DFT results

Calculations on Ti2In2N (C2/m, No. 12) with PBEsol+DMFT yield a largest paramagnetic-state d-shell local moment at long times of 0.109 μ_B, a maximum short-time (τ = 0) d-shell moment of 1.568 μ_B and a quasiparticle mass enhancement of 1.174.
With PBEsol+DMFT, we obtain for Mn6Cu5AuGa6 (P-62m) (far pair) a largest paramagnetic-state d-shell local moment at long times of 3.135 μ_B and a maximum short-time (τ = 0) d-shell moment of 3.374 μ_B.
With PBEsol+DMFT, we obtain for Co2Pt4Ni3 (C2/m, No. 12) a largest paramagnetic-state d-shell local moment at long times of 1.470 μ_B, a maximum short-time (τ = 0) d-shell moment of 1.859 μ_B and a quasiparticle mass enhancement of 2.759.
Calculations on the In_Sn defect in SrCaPd4Sn2 (P-6m2, No. 187) (1 of 8 replaced) with PBEsol+DMFT yield a largest paramagnetic-state d-shell local moment at long times of 0.005 μ_B and a maximum short-time (τ = 0) d-shell moment of 0.568 μ_B.
With PBEsol+DMFT, we obtain for the V_Cr^0 defect in Y2CrAgC (P4/mmm, No. 123) (30 atoms per supercell) a largest paramagnetic-state d-shell local moment at long times of 2.717 μ_B and a maximum short-time (τ = 0) d-shell moment of 3.119 μ_B.
Calculations on the (110) face of ZrIrCoZn (F-43m, No. 216) (t_film = 4.3 Å) with PBEsol+DMFT yield a largest paramagnetic-state d-shell local moment at long times of 0.454 μ_B, a maximum short-time (τ = 0) d-shell moment of 1.462 μ_B and a quasiparticle mass enhancement of 1.509.
With PBEsol+DMFT, we obtain for Pd2NiTe2 (Ibam, No. 72) a largest paramagnetic-state d-shell local moment at long times of 0.077 μ_B, a maximum short-time (τ = 0) d-shell moment of 0.981 μ_B and a quasiparticle mass enhancement of 1.160.
Calculations on the (100) face of IrRh2Zn (I4/mmm, No. 139) (t_film = 3.8 Å) with PBEsol+DMFT yield a largest paramagnetic-state d-shell local moment at long times of 0.155 μ_B, a maximum short-time (τ = 0) d-shell moment of 1.264 μ_B and a quasiparticle mass enhancement of 1.166.